crystal & space group & system & theory & remark & result \\
\hline
an isolated pair of neutral Li and Se atoms & - & lowest electronic state found, relative to the separate atoms & scalar-relativistic LDA & not checked against measurements & pair potential V(r) at r = 0.1 Å 7173.5 eV; pair potential V(r) at r = 0.125 Å 4985.6 eV; pair potential V(r) at r = 0.15 Å 3613.9 eV; pair potential V(r) at r = 0.2 Å 2058.4 eV; pair potential V(r) at r = 0.25 Å 1276.5 eV; pair potential V(r) at r = 0.3 Å 850.6 eV \\
TS3 structure on the Si–O cleavage pathway of Si(OSiH$_{3}$)(OH)$_{2}$-OSiH$_{3}$ (a molecular model of SiO$_{2}$) reacting with HF in water & - & 3 further explicit waters, etchant at 1 mol/L, associative path; at this point: Si-O breaks & B3LYP-D4/C-PCM & - & d(Si–O) for the bond to the leaving group 2.275 Å; modulus of the imaginary frequency ω$_{i}$ 146 cm⁻¹ \\
amorphous In-Ga-Zn-O (In:Ga:Zn = 10:1:1) & - & In atom (bonded to 6 O; to 5 O without the defect; 3.98 Å from the defect) at interstitial H (charge -1; as H on metal; nearest metals In at 1.7 Å, In at 2.2 Å, Zn at 2.3 Å, Zn at 3.4 Å and In at 3.5 Å) & HSE06 on r²SCAN geometries & such values missed their lab check, which had only other elements; a learned potential made the glass; usually not the lowest form at this charge; includes a lasting rearrangement of the glass & quadrupole coupling constant C_Q of ¹¹⁵In -330 MHz \\
CH(CH$_{2}$CH$_{3}$)CH$_{2}$CH$_{2}$CH$_{2}$CH$_{2}$ ring adsorbed on Ir(111) & - & - & rev-vdW-DF2 & this method missed its lab check on binding energies & harmonic free energy of adsorption at 10 Pa and 200 °C 0.35 eV; harmonic free energy of adsorption at 10 Pa and 300 °C 0.62 eV; harmonic free energy of adsorption at 10 Pa and 400 °C 0.88 eV \\
clean Ru(0001) & - & C atom (bonded to N and 2 C) of intact adsorbed aniline, coverage 0.99 per nm² & PBEsol ΔSCF on r²SCAN+rVV10 geometries & not checked against measurements & core-level C 1s binding-energy shift (relative to C bonded to N and 2 C in gaseous aniline, after adding the adsorbate-free surface's work function) -0.25 eV \\
TiCl$_{4}$ on clean monoclinic WO$_{3}$(001) & - & coverage 0.92 per nm², intact & RPBE-D3//r²SCAN+rVV10 & not checked against measurements & binding energy to the surface (negative if bound) -0.50 eV \\
interstitial F in a non-crystalline In-Ga-Zn mixed oxide (In:Ga:Zn = 1:3:2 by moles of metal) & - & charge -1, as a fluoride ion, with F bonded to Ga at 1.91 Å, Zn at 2.16 Å & r²SCAN & a learned potential made the glass & highest harmonic wavenumber of the defect with the host atoms frozen 410 cm⁻¹; net Bader charge of that fluorine atom -0.80 e \\
pristine RuAl (110) facet & - & C atom (bonded to 3 H and N; one of 3 alike) of intact adsorbed NMe3, coverage 1.00 per nm² & r²SCAN on r²SCAN+rVV10 geometries & - & ground-state q$_{Bader}$(C) 0.26 e; Bader charge of C with the core hole (hole charge included) -0.81 e; screening electrons gained by the adsorbate with the core hole (Bader count, which overstates charge transfer) 0.34 \\
gas-phase dissociation Mo(MeCp)(CO) → Mo(MeCp) + CO & - & - & B2GP-PLYP-D3(BJ)//ωB97X-D3(BJ) & not checked against measurements; a ground state's spin is unsure; spin-contaminated & BDE(0 K) 2.62 eV \\
SiO$_{2}$ on Si$_{0.75}$Ge$_{0.25}$(001) pseudomorphic to Si & - & Si dangling bond (backed by two Si and one Ge, a model of the Pb1 centre) near the interface, 1.0 Å into the Si0.75Ge0.25 from interface 1, total charge 0, reaction: Si-H + H′2 → Si-H′ + HH′ & HSE & one path at one site in one model; this method missed its lab check & energy of the reaction's starting structure, taking the isolated uncharged passivated site plus H$_{2}$ in vacuum as zero 0.17 eV; E(TS) w.r.t. isolated passivated site (q = 0) + gas-phase H$_{2}$ 2.77 eV; energy of the final configuration relative to an isolated uncharged passivated centre and one H$_{2}$ molecule in vacuum 0.02 eV \\
reaction Ta(N(CH3)2)(NH2)* → Ta(N(CH3)2)(NH)* + H* on N-terminated ε-TaN(10-11) & - & - & harmonic transition-state theory on optB88-vdW//rev-vdW-DF2 & the same calculation in rev-vdW-DF2 missed its lab check on barriers & 200 °C forward rate constant, log10(k/s⁻¹) 6.0; 300 °C forward rate constant, log10(k/s⁻¹) 7.4; 400 °C forward rate constant, log10(k/s⁻¹) 8.4; log10(k$_{rev}$/s⁻¹) at 300 °C, per site at unit coverages -2.1 \\
gas-phase oxidative addition Ir(MeCp) + HI → IrH(MeCp)I & - & - & PW6B95-D3(BJ)//ωB97X-D3(BJ) & the same calculation in ωB97M-V missed its lab check on activation energies; strong spin-orbit coupling is left out & Δ‡H at 298 K (triplet PES, referenced to separated reactants) -103.3 kJ/mol \\
wurtzite GaN with Y on 8.33% of the cation sites & - & stress-free, one quasi-random Ga44Y4N48 cell, single domain & r²SCAN & not checked against measurements & C$_{11}$ 319 GPa; C$_{12}$ 132 GPa; C$_{13}$ 106 GPa; C$_{33}$ 329 GPa; C$_{44}$ 87 GPa \\
molybdenum phosphide & P$\bar{6}$m2 & unsupported (10$\bar{1}$0) film with a thickness of 0.84 nm, made, 6 atomic layers, unlike faces with the top one P-terminated, with 9.7 H atoms/nm² adsorbed in an ordered layer on the top face, 300 K, current along [0001] & RPBE on rescaled r²SCAN geometries & not checked against measurements & ballistic Landauer conductance per width 7.85 G₀/nm; area-specific ballistic conductance G$_{bal}$/A 0.719 ×10¹⁵ S/m²; ballistic conductance per unit area normalised by its bulk value 0.976; σ/σ$_{bulk}$ (same constant τ) 0.516; ballistic conductance relative to the clean film along the same crystal direction 0.951 \\
IGZO & P2/m & Ir incorporated on the Ga sublattice (Ir$_{\mathrm{Ga}}$), Ga and Zn ordered in rows, charge +1, spin 1/2, about Cs symmetry & r²SCAN on HSE06 geometries & - & net unpaired spin on all gallium atoms combined 0.03 electrons; net unpaired spin on all indium atoms combined 0.00 electrons; net unpaired spin on all iridium atoms combined 0.62 electrons; net unpaired spin on all oxygen atoms combined 0.34 electrons; net unpaired spin on all zinc atoms combined 0.02 electrons \\
diamond (carbon) & - & Fe in an interstitial position (Fe$_{\mathrm{i}}$) & HSE & a lower state may be missing; this method missed its lab check on levels & ZPL energy for hole capture by the -1 charge state 3.55 eV; E$_{rel}$ (h⁺ capture at q = -1) 0.14 eV; average vibrational quantum for hole capture by a center of charge -1 92 meV; lower-bound estimate of the Huang–Rhys parameter S for hole trapping in charge state -1 1.5; ΔE$_{b}$ (classical, nonradiative hole capture, q = -1) 21.32 eV; PL peak position for radiative hole capture by the -1 charge state 3.42 eV \\
substrate-free 1L 2H-MoTe$_{2}$ with one Y adatom & - & - & HSE & such sites, shapes and spins missed their lab check & overall spin moment when the charge is +2 1 μB; d(Y–Te) to the nearest neighbour at q = +2 2.89 Å; out-of-plane height of Y above the monolayer's outer atomic plane in the +2 charge state 1.98 Å; Bader charge of the Y atom in charge state +2 1.49 e; overall spin moment when the charge is +1 2 μB; d(Y–Te) to the nearest neighbour at q = +1 2.88 Å \\
Pt & Fm-3m & Ge on Pt's site & GGA-PBEsol & this method missed its lab check & ΔE$_{f}$ at a hydrostatic volume change ΔV/V$_{0}$ = -1.5% -12 meV; ΔE$_{f}$ at a hydrostatic volume change ΔV/V$_{0}$ = +1.5% 7 meV; formation energy shift under -2% in-plane biaxial strain on (111) -28 meV; formation energy shift under +2% in-plane biaxial strain on (111) -8 meV; formation energy change ΔE$_{form}$ (uniaxial stress ∥ [100], -1% strain) -5 meV; formation energy change ΔE$_{form}$ (uniaxial stress ∥ [100], +1% strain) -3 meV \\
bare Co(0001) & - & reaction Ru(EtCp)2 → C14H17Ru* + H* (by C-H scission; Ru(EtCp)2 = bis(ethylcyclopentadienyl)ruthenium) at a full inhibitor layer of ethanol (bound by EtOH → C2H5O* + ½ H2; 5.4 per nm²), less one molecule per cell,, 1.47 nm² cell, gas at 10 Pa & transition-state theory on optB88-vdW//r²SCAN+rVV10 & not checked against measurements; an unconfirmed saddle; the reference layer relaxed to a lower form; with estimated vibrations & Arrhenius activation energy referenced to the adsorbed state at 250 °C 1.33 eV; log10 of the forward rate constant from the adsorbed state (s⁻¹) at 250 °C 0.3; log10 k$_{r}$ (reverse reaction, k$_{r}$ in s⁻¹) at 250 °C 6.2; log10 γ (γ = reaction probability per collision) at 250 °C -11.6 \\
the reactant complex of the gas-phase reaction Hf(N(CH3)2)4 + SiH3NHSiH3 → Hf(N(SiH3)2)(N(CH3)2)3 + HN(CH3)2 & - & singlet; second reactant: a molecular model of an imide bridge; surface modeled: silicon nitride & r²SCAN-D4//ωB97X-D3(BJ) & not checked against measurements & 298 K enthalpy referenced to the isolated reactants -35.0 kJ/mol \\
the gas-phase abstraction AlH(CH3)2 + O → Al(CH3)2 + OH & - & - & CCSD(T)//ωB97X-D3(BJ) & - & enthalpy of reaction at 298 K -67.2 kJ/mol \\
clean Cu(111) & - & HfCl4 adsorbed on a full inhibitor layer of 3-hexyne (bound by hexyne → C6H9* + ½ H2; 2.7 per nm²), 1.48 nm² cell & transition-state theory on r²SCAN+rVV10 & not checked against measurements; the inhibitors move aside, over an unknown barrier; with estimated vibrations & Arrhenius E$_{a}$ for molecular desorption at 250 °C 0.90 eV; log10 of the frequency factor for molecular desorption in s⁻¹ at 250 °C 16.8; base-10 logarithm of the rate constant for desorption of the intact molecule in s⁻¹ at 150 °C 6.1; base-10 logarithm of the rate constant for desorption of the intact molecule in s⁻¹ at 250 °C 8.2; base-10 logarithm of the rate constant for desorption of the intact molecule in s⁻¹ at 350 °C 9.5 \\
beryllium oxide & P6$_{3}$mc & shear displacement of 1/3[$\bar{1}$2$\bar{1}$0] across the (10$\bar{1}$0) slip plane, between atomic planes 1.54 Å apart, under 2% tensile biaxial strain in the plane & PBEsol on r²SCAN geometries & not checked against measurements & unstable stacking fault energy γ$_{usf}$ with in-plane relaxation also allowed 2400 mJ/m² \\
ZrAl & Cmcm & 0.2 at.% excess Zr & RPBE + transition-state theory with r²SCAN vibrations & the same calculation in r2SCAN missed its lab check on diffusion in compounds; a lower path may exist & activation energy for net-transport (non-tracer) diffusion of Zr along the c axis at 300 °C 1.88 eV; log10 of the mass-transport (non-tracer) diffusion coefficient of Zr along the c axis in cm²/s at 100 °C -31.2; log10 of the mass-transport (non-tracer) diffusion coefficient of Zr along the c axis in cm²/s at 300 °C -22.3; log10 of the mass-transport (non-tracer) diffusion coefficient of Zr along the c axis in cm²/s at 400 °C -19.9 \\